{"compound": "PtNi3", "space_group": "C2/m", "system": "[001] axis strained uniaxially by +0.5%", "method": "PBE", "longest distance from Ni to its first shell of neighbours [Å]": 2.630, "mean transverse strain [%]": -0.151}
{"compound": "NbSeTe", "space_group": "P-6m2", "method": "rev-vdW-DF2", "volume [Å³/atom]": 25}